{"formula": "ZnO", "case": "pair made of Mg on the Zn site and the Zn vacancy, charge -1, spin 1/2, about Cs symmetry, nucleus: Zn with 4 O at 1.92 to 2.01 Å, 2.01 Å from the atom with the most spin", "xc": "PBEsol on HSE06 geometries", "⁶⁷Zn electric quadrupole coupling e²qQ/h [MHz]": 8.55, "net unpaired spin inside the atomic Voronoi polyhedron [electrons]": 0.016}
{"formula": "Ni4Ti3", "sg": "R-3, no. 148", "case": "r²SCAN geometry", "xc": "PBEsol + Boltzmann transport with a constant relaxation time", "remark": "the same calculation in r2SCAN missed its lab check on Hall coefficients for a constant mean free path", "ordinary Hall effect (OHE) coefficient in a weak a-axis magnetic field at 295 K (negative for electrons) [×10⁻¹⁰ m³/C]": 2.36, "low-field ordinary Hall coefficient R_H at 295 K for B ∥ c [×10⁻¹⁰ m³/C]": 1.65, "ordinary ⟨R_H⟩ (295 K, B → 0, orientation average) [×10⁻¹⁰ m³/C]": 2.13}
{"formula": "bare rutile TiO2(110)", "case": "ordered monolayer of the thiol C8H18S (R-SH → RS* + H*, R = octyl, H* on a surface anion)", "xc": "optB88-vdW on rev-vdW-DF2 geometries", "remark": "not checked against measurements; sensitive to the slab's thickness; a small difference, which magnifies errors; at one density or more, not every molecule is bonded to the surface; at one density or more, protons moved, so the layer isn't quite the equation's product", "incremental reaction energy per added molecule (3.49 → 5.23 nm⁻², negative if exothermic) [eV]": -1.1}
{"formula": "an O vacancy near the interface of SiO2 on the polar faces of GaN", "case": "4.4 Å into the amorphous SiO2 from interface 1, the Ga face, (0001), of GaN against SiO2, at a site bonded to 2 Si", "xc": "r2SCAN meta-GGA", "remark": "one site in one model; one charge is only metastable; the defect moves or rebonds away from this site; a nearby site is lower; a lower state of another sort isn't counted; not converged with the cell's size; the same calculation in HSE06 missed its lab check", "Fermi level position above the GaN VBM where the stable charge state changes between +2 and +1 [eV]": 5.47}
{"formula": "dissociative ionization of gaseous SiHI into SiH + I⁺ + 2 e⁻ by electron impact", "xc": "r2SCAN-D4//ωB97X-D3(BJ)", "remark": "not checked against measurements", "thermochemical threshold at 0 K [eV]": 13.42}
{"formula": "zinc-blende Si0.5Ge0.5", "case": "H interstitial defect, an ordered alloy, charge 0, spin 1/2, about C3v symmetry, nucleus: Si with 1 H at 1.58 Å and 4 Ge at 2.39 to 2.75 Å, 2.75 Å from the atom with the most spin", "xc": "PBEsol on HSE06 geometries", "remark": "this charge is never the stable one; probably depends on the cell's size; sensitive to the k-mesh; rough, as it's sensitive to the k-mesh; the isotropic part lacks core polarization", "²⁹Si isotropic hf coupling (A_xx + A_yy + A_zz)/3 [MHz]": -6.15, "anisotropic part b of the silicon-29 hyperfine interaction (where A∥ = a + 2b) [MHz]": -0.32}
{"formula": "gaseous TiOBr⁻", "case": "triplet, anion of: bromooxotitanium", "xc": "PBE0-D3(BJ)//ωB97X-D3(BJ)", "remark": "the singlet is spin-contaminated, so the true gap is probably about twice this", "S–T gap E_singlet − E_triplet (without ZPVE) [eV]": 0.20}
{"formula": "Si-substituted perovskite SrTiO3 (1 Si on Ti sites per 4 formula units)", "case": "relaxed to zero stress, P4/m symmetry, referred to the pseudocubic cell with a ≤ b ≤ c", "xc": "r2SCAN+rVV10", "remark": "not checked against measurements", "cell length a [angstrom]": 3.831, "b lattice parameter [angstrom]": 3.831, "unit-cell dimension c [angstrom]": 3.843, "V_cell/Z [Å3]": 56.40, "average bond angle at the anions bridging octahedra [degrees]": 176.6}